DFT results

barium titanate (Amm2) | GW (G₀W₀@PBE) | calculated E_g 4.05 eV; vs experimental value: BaTiO3 (tetragonal, P4mm): band gap 3.3 eV
GdCo3B2 (gadolinium cobalt boride) (P6/mmm) | LDA (VWN) | calculated E_g 0.00 eV
Zr2GeSiO8 (I-4), -1% biaxial strain in the (001) plane | DFT (PBEsol) | calculated E_g 4.19 eV
InAlP2 (P-4m2) | HSE06@PBE | calculated E_g 2.31 eV; vs experimental value: Al0.5In0.5P (alloy, F-43m): smallest direct gap 2.61 eV (film, 6e+17 carriers per cm³, p-type cladding layer in laser structure, photoreflectance)
PZT 50/50 (P4/mmm), on the lattice of Ba2ZrTiO6 | mBJ | calculated E_g 2.95 eV
sinoite (disilicon dinitride oxide), -2% biaxial strain in the (001) plane | mBJ | calculated E_g 7.02 eV
cubic barium stannate | HSE06 hybrid DFT | calculated E_g 2.14 eV; vs experimental value: band gap 3.1 eV (perovskite)
SiCN2H5BrCl2 (Pmm2), at 1 GPa | HSE06@PBE | calculated E_g 1.67 eV